Calculated properties

* YGaO3 (space group C2/c), holes: HSE06 + spin-orbit coupling S (600 K, doping 1e+18 cm⁻³) 709 uV/K, S (600 K, doping 1e+19 cm⁻³) 511 uV/K, S (600 K, doping 1e+20 cm⁻³) 314 uV/K, S (600 K, doping 1e+21 cm⁻³) 128 uV/K